HSE06 gives Al2SbBi (I-42d) a calculated band gap of 1.15 eV.